According to r²SCAN+rVV10, cadmium silicon arsenide (P4̄2c) has a net spin moment of 0.00 μB per atom.
According to r2SCAN, Ti₄N₄F (I4/mmm) has a compression modulus of 251 GPa.
At the HSE06 level, Pb2Re2O9 (I-4) shows a theoretical minimum direct energy gap of 3.78 eV and a theoretical energy gap including spin-orbit interaction of 3.58 eV.
According to r2SCAN, Sc₂AsSe (P4/mmm) has a ΔEf of -1.75 eV/atom.